Computed values

amorphous ZrO2, reaction Zr-O + H2S → Zr-SH + H-O of one molecule with one Zr-O bond, at one 2.13 Å bond picked as typical, with the attacked Zr bonded to 7 O, and the leaving O to 3 Zr at angles of 123° and 127° to the bond, before the molecule comes | r2SCAN+rVV10 (remark: a learned potential made the glass) | Bader effective charge of the Zr being attacked 2.68 e | partial charge (Bader) on the leaving O -1.33 e